Simulation summary

Compound & Space group & System & Method & Remark & Result \\
\hline
TaReSi & Ima2 & at the r2SCAN equilibrium geometry, lattice constants ordered c < a < b & HSE06 + Boltzmann transport with a constant relaxation time & the same calculation in r2SCAN missed its lab check on Hall coefficients for a constant mean free path & ordinary weak-field Hall coefficient at 295 K (negative if electron-like) (field along a) 6.53 ×10⁻¹⁰ m³/C; ordinary weak-field Hall coefficient at 295 K (negative if electron-like) (field along b) -11.1 ×10⁻¹⁰ m³/C; ordinary weak-field Hall coefficient at 295 K (negative if electron-like) (field along c) 5.99 ×10⁻¹⁰ m³/C; ordinary weak-field Hall coefficient at 295 K (negative if electron-like) (averaged over directions) 0.484 ×10⁻¹⁰ m³/C \\
Heusler Pd2ZrAl & Fm-3m & r2SCAN structure & PBEsol + Boltzmann transport with a constant mean free path & the same calculation in r2SCAN missed its lab check; the lattice has imaginary phonons at 295 K in one or more functionals & ordinary weak-field Hall coefficient at 295 K (negative if electron-like) 0.101 ×10⁻¹⁰ m³/C \\
IrCuB & Fdd2 & at the r2SCAN equilibrium geometry, lattice constants ordered c < a < b & r2SCAN + SOC + Boltzmann transport with a constant relaxation time & the same calculation in r2SCAN missed its lab check on Hall coefficients for a constant mean free path & ordinary weak-field Hall coefficient at 295 K (negative if electron-like) (field along a) 1.45 ×10⁻¹⁰ m³/C; ordinary weak-field Hall coefficient at 295 K (negative if electron-like) (field along b) -4.29 ×10⁻¹⁰ m³/C; ordinary weak-field Hall coefficient at 295 K (negative if electron-like) (field along c) 3.89 ×10⁻¹⁰ m³/C; ordinary weak-field Hall coefficient at 295 K (negative if electron-like) (averaged over directions) 0.351 ×10⁻¹⁰ m³/C \\
Co4SnSb12 & Im-3 & relaxed using the r2SCAN functional & LAK + Boltzmann transport with a constant relaxation time & the same calculation in r2SCAN missed its lab check on Hall coefficients for a constant mean free path & ordinary weak-field Hall coefficient at 295 K (negative if electron-like) -3.46 ×10⁻¹⁰ m³/C \\